We ran RPBE ΔSCF on r2SCAN+rVV10 geometries on a surface Ir atom (bonded to 9 Ir, and to 2 C of the adsorbate; 0.2 Å above the adsorbate-free surface's top heavy atom; one of 2 alike) beside reacted MgCp2 (split into C5H5Mg (on Ir) and C5H5 (on Ir)) on adsorbate-free Ir(111) (coverage 0.98 × 10¹⁴ cm⁻²) (remark: its lab check passed, but had no case like this; other products may be lower) and found that its BE(Ir 4f7/2) relative to the Fermi edge with single-line experimental calibration is 60.62 eV and its Ir 4f7/2 core-level shift with respect to the substrate line is -0.19 eV.